{"compound": "intermetallic Y2Fe3Co", "space_group": "R-3m", "method": "r2SCAN", "elastic shear modulus [GPa]": 59, "elastic modulus [GPa]": 149}
{"compound": "LaY2SbN", "space_group": "Cmcm", "method": "r2SCAN", "elastic shear modulus [GPa]": 47.1, "elastic modulus [GPa]": 118}
{"compound": "LiCuP2N4", "space_group": "Pc", "method": "r2SCAN", "elastic shear modulus [GPa]": 113, "elastic modulus [GPa]": 279}
{"compound": "neodymium promethium fluoride (NdPmF6)", "space_group": "P321", "method": "r2SCAN", "elastic shear modulus [GPa]": 54, "elastic modulus [GPa]": 141}
{"compound": "SrTeI6", "space_group": "R-3", "method": "r2SCAN", "elastic shear modulus [GPa]": 7, "elastic modulus [GPa]": 19}
{"compound": "ordered Sr0.5Ca0.5NiBN", "space_group": "Pmma", "method": "r2SCAN+rVV10", "elastic shear modulus [GPa]": 70, "elastic modulus [GPa]": 179}
{"compound": "hafnium tin sulfide (Hf3SnS8)", "space_group": "P-3m1", "method": "r2SCAN+rVV10", "elastic shear modulus [GPa]": 24, "elastic modulus [GPa]": 58}
{"compound": "intermetallic Hf6IrGa2", "space_group": "P-62m", "method": "r2SCAN", "elastic shear modulus [GPa]": 63, "elastic modulus [GPa]": 163}
{"compound": "ordered Cs0.25Rb0.75BaZrNbO6", "space_group": "P-43m", "method": "r2SCAN", "elastic shear modulus [GPa]": 92, "elastic modulus [GPa]": 229}
{"compound": "Ti9Ta3Sn6C8", "space_group": "Pm", "method": "r2SCAN", "elastic shear modulus [GPa]": 99, "elastic modulus [GPa]": 246}
{"compound": "lutetium tantalum tin carbide (Lu2TaSnC2)", "space_group": "P63/mmc", "method": "r2SCAN", "elastic shear modulus [GPa]": 103, "elastic modulus [GPa]": 248}
{"compound": "Al2 As1 Cs2 Rb1 Se3", "space_group": "P212121", "method": "r2SCAN+rVV10", "elastic shear modulus [GPa]": 10, "elastic modulus [GPa]": 26}